Simulation summary

a-HfO<sub>2</sub> with an OH site density of 6.7 sites/nm², reaction O-[C4H12NSi]* + HfCp2Cl2 → O-Hf(C5H5)2Cl* + [C4H12NSi]Cl (HfCp2Cl2 = dichlorobis(cyclopentadienyl)hafnium) at a full inhibitor layer of bis(dimethylamino)dimethylsilane (bound by SiMe2(NMe2)2 + H* → SiC4H12N* + C2H7N; 1.7 per nm²), lateral cell area 1.19 nm², under 10 Pa of gas by transition-state theory on ωB97M-V//r2SCAN+rVV10 (remark: not checked against measurements; from a constrained structure, not a true saddle; one patch of a glass that a learned potential made; with estimated vibrations) -> log10 of the rate constant of the reaction from the adsorbed state in s⁻¹ (250 °C) -22.2
defect complex of an oxygen vacancy and an added hydrogen atom near the a-HfO<sub>2</sub>/a-InGaZn<sub>4</sub>O<sub>7</sub> heterointerface, 1.8 Å from interface 1 on the amorphous HfO<sub>2</sub> side by HISS (remark: one site in one model; the defect moves or rebonds away from this site; a lower structure may be missing; the passivant doesn't stay bonded at the defect; not checked against measurements) -> binding energy (positive if bound) relative to a free H atom (Fermi level at the VBM of amorphous InGaZn4O7) 6.05 eV, binding energy (positive if bound) relative to a free H atom (Fermi level at mid-gap of amorphous InGaZn4O7) 4.35 eV, binding energy (positive if bound) relative to a free H atom (Fermi level at the CBM of amorphous InGaZn4O7) 2.65 eV
densified non-crystalline SiO<sub>2</sub>, one HF molecule, at one supercell's bottleneck, ringed by 10 Si and 10 O atoms and centred 1.78 Å from the nearest atom of the empty host, with a closest H–O contact of 1.57 Å by rev-vdW-DF2 on r2SCAN+rVV10 geometries (remark: not checked against measurements; the glass is a bond-switching model) -> barrier to permeation (highest point of the easiest path through the glass, relative to the free gas) 0.74 eV, barrier to diffusion (highest point of the easiest path through the glass, relative to the lowest site) 1.09 eV
aqueous ligand substitution [GeF<sub>4</sub>(H<sub>2</sub>O)<sub>2</sub>] + F⁻ → [GeF<sub>5</sub>(H<sub>2</sub>O)]⁻ + H<sub>2</sub>O by PBE0-D3(BJ)/SMD//B3LYP-D4 with no outer waters (remark: the same calculation in ωB97M-V/SMD missed its lab check; the method's mean absolute error on like measurements is 8.8 log units) -> log10 of the binding constant at 25 °C 21.0
amorphous In-Ga-O with In:Ga = 2:1, O atom (bonded to 2 In and 1 Ga; 3.58 Å from the defect) at an O vacancy holding one H (charge +1; as H on metal; the missing O was bonded to 1 In and 2 Ga; nearest metals Ga at 2.1 Å, Ga at 2.5 Å, In at 3.1 Å, Ga at 3.2 Å and Ga at 3.6 Å) by HSE06 on r2SCAN geometries (remark: such values missed their lab check; a learned potential made the glass) -> quadrupole coupling C_Q of ¹⁷O 4.30 MHz
amorphous multicomponent oxide with In, Ga and Zn cations in a mole ratio of 1:1:2, In atom (bonded to 6 O; 3.76 Å from the defect) at an O vacancy holding one H (charge +1; as H on metal; the missing O was bonded to 1 In and 3 Zn; nearest metals Zn at 1.8 Å, In at 2.1 Å, Zn at 2.3 Å, Zn at 2.5 Å and Zn at 3.6 Å) by LAK on r2SCAN geometries (remark: such values missed their lab check, which had only other elements; a learned potential made the glass) -> quadrupole coupling C_Q of ¹¹⁵In -292 MHz
O at the (20-21)[1-210] symmetric tilt grain boundary in hcp Ru, most stable site, one solute atom per 0.72 nm² by r²SCAN -> shortest O-Ru distance from the solute 2.06 Å, Bader charge of the O solute -1.04 e, Voronoi volume of the O solute 9.8 Å³
single Mo atom adsorbed on monolayer 1T-HfS<sub>2</sub> by r2SCAN+rVV10 -> distance to the nearest S atom (at the easiest hop's saddle) 2.32 Å, height above the clean surface's outermost atom (at the easiest hop's saddle) 0.39 Å, Bader charge (at the easiest hop's saddle) 0.65 e, magnitude of its Hirshfeld spin moment (at the easiest hop's saddle) 1.58 μB
amorphous In-Ga-Zn oxide (In:Ga:Zn = 2:1:1), Ga atom (bonded to 4 O at 1.81 to 1.87 Å), defect-free, quenched sample 6 by r2SCAN with semicore states (remark: such values missed their lab check; a learned potential made the glass; the sign means little, as η is near 1) -> quadrupole coupling C_Q of ⁷¹Ga -13.4 MHz
loss of H⁺ from [Ru(H<sub>2</sub>O)<sub>6</sub>]²⁺ to form [Ru(OH)(H<sub>2</sub>O)<sub>5</sub>]⁺ in aqueous solution by ωB97M-V/C-PCM//B3LYP-D4 with no outer waters and a literature proton hydration energy (remark: the same calculation in ωB97M-V/SMD missed its lab check) -> pKa at 25 °C 7.6
diamond cubic silicon in Fd-3m, interstitial As (As<sub>i</sub>), net charge +1 per defect, number density 1 x 10^20/cm^3, scattering by free charge carriers excluded by r2SCAN + T-matrix and Boltzmann transport (remark: this method missed its lab check on dopants that give free carriers) -> lattice thermal conductivity at 200 K 79.2 W/(m K), lattice thermal conductivity at 400 K 46.3 W/(m K), lattice thermal conductivity at 600 K 34.1 W/(m K)
gas-phase dissociation APTES⁺ → CH3CH2OSi(OCH2CH3)CH2CH2CH2NH2 + OEt⁺ (rearranged), parent molecule: (3-aminopropyl)triethoxysilane by ωB97M-V//ωB97X-D3(BJ) (remark: not checked against measurements) -> dissociation energy at 0 K 3.59 eV
H/Si(001)-(2×1), reaction SnCl4(g) + H* → SnCl3* + HCl(g) (exchange with a surface group; the two bonds swap partners) at a surface Ge atom next to Ge, periodic surface cell, 2.36 nm² by HSE06-D3(BJ)//r2SCAN+rVV10 (remark: not checked against measurements; other bonds change too) -> activation barrier (from the adsorbed state) 1.06 eV, transition-state energy (relative to the separated reactants) 0.51 eV, reverse barrier (from the adsorbed products) 1.59 eV, overall barrier (largest rise from any state to a later one, desorption included) 1.06 eV
CH<sub>2</sub> adsorbate on Si-terminated RhSi(011) with the MnP structure (lattice axes b < a < c) by optB88-vdW//rev-vdW-DF2 (remark: the same calculation in rev-vdW-DF2 missed its lab check) -> formation energy (against CH4(g) and H2(g)) 0.91 eV
dissociation of adsorbed CH<sub>2</sub>OH into adsorbed HCHO and H on Rh(111) by RPBE//rev-vdW-DF2 (remark: not checked against measurements) -> reaction energy (each species adsorbed separately) -0.09 eV
a-Al<sub>2</sub>O<sub>3</sub> with an OH site density of 7.2 sites/nm², reaction [C6H13S]* + MoCl5 → Cl* + [C6H13S]MoCl4 at a full inhibitor layer of hexanethiol (bound by HexSH + OH* → C6H13S* + H2O; 4.5 per nm²), less one molecule per cell,, lateral cell area 1.11 nm², under 10 Pa of gas by transition-state theory on HSE06-D3(BJ)//r2SCAN+rVV10 (remark: not checked against measurements; a higher saddle may lie on the way; from a constrained structure, not a true saddle; one patch of a glass that a learned potential made; the products lie above the transition state; the slab has a lower form; the top may be a constrained point on the way into the layer; with estimated vibrations) -> Arrhenius activation energy of the reaction from the adsorbed state (400 °C) 0.10 eV, log10 of the rate constant of the reaction from the adsorbed state in s⁻¹ (400 °C) 9.6, log10 of the reaction probability per collision (400 °C) -1.3
gaseous CH2 by PBE0-D3(BJ) -> C-H distance (centre to ligand) 1.078 Å, intrinsic atomic orbital charge on the central C -0.41 e, Bader charge on the central C -0.19 e
gas-phase ion-pair formation e⁻ + i-C3F7CN → (CF3)2CCN⁺ + F⁻ + e⁻, parent molecule: heptafluoroisobutyronitrile by B2GP-PLYP-D3(BJ)//ωB97X-D3(BJ) (remark: not checked against measurements) -> thermochemical threshold energy at 0 K 11.68 eV
gas-phase dissociation SH(OMe) → SH + OCH3 by CCSD(T)//ωB97X-D3(BJ) (remark: not checked against measurements) -> bond dissociation energy at 0 K 2.53 eV
the gas-phase dissociative electron attachment e⁻ + Mo(NtBu)2H2 → Mo(NtBu)2H + H⁻ by B2GP-PLYP-D3(BJ)//ωB97X-D3(BJ) (remark: not checked against measurements) -> thermochemical threshold energy at 0 K 2.62 eV
Cu/W<sub>2</sub>N(001) (single adatom, clean surface, tetragonal β-Mo<sub>2</sub>N structure type) by rev-vdW-DF2 (remark: the same calculation in r2SCAN+rVV10 missed its lab check on barriers; the surface is metastable, as it has a lower form) -> hopping diffusion barrier in the easiest direction 1.038 eV, hopping diffusion barrier in the second easiest direction 1.054 eV
Si–H bond cleavage in the silicon cluster model SiH(SiH<sub>3</sub>)<sub>2</sub>-H by H<sub>2</sub>F<sub>3</sub>⁻ in aqueous solution, 3 extra explicit H2O, [etchant] = 1 M, associative pathway by ωB97M-V/SMD//B3LYP-D4 (remark: this method missed its lab check) -> Gibbs energy barrier at 25 °C (largest rise from the reactants or any minimum reached first) 80.4 kJ/mol, log10 of the Eyring rate per bond in s⁻¹ (25 °C, 1 mol/L of etchant) -1.3, log10 of the second-order Eyring rate constant per bond in L mol⁻¹ s⁻¹ (25 °C, dilute limit) -1.3
InGaZnO4 in P2/m, Si on Ga's site next to a vacancy of Ga, Ga and Zn ordered in rows, charge -1, spin 1/2, about C1 symmetry, nucleus: Si with 4 O at 1.60 to 1.68 Å, part of the defect, 5.35 Å from the atom with the most spin by DD-PBE0 on HSE06 geometries (remark: this charge is never the stable one) -> net spin on the atom (in its Voronoi cell) 0.000 electrons
an O vacancy near the interface of SiO2 on 4H-SiC(11-20), 2.0 Å into the amorphous SiO2 from interface 1, at a site bonded to 2 Si by TASK (remark: one site in one model; the carrier is trapped on other atoms nearby; the same calculation in HSE06 missed its lab check) -> effective correlation energy U (charge 0) 2.64 eV